First-principles data

Sc2Pt2SnSb [P-4m2], (001) surface by r2SCAN -> specific surface energy 1.34 J m⁻²
AgCu3O4 [P-6m2], (10-10) surface by r2SCAN (remark: may be polar) -> specific surface energy 0.78 J m⁻²
Au2N4Ti5 (0001) surface [R-3m] by r2SCAN -> specific surface energy 1.00 J m⁻²
Ga2S2Se (010) surface [Cmc21] by r²SCAN+rVV10 -> specific surface energy 0.14 J m⁻²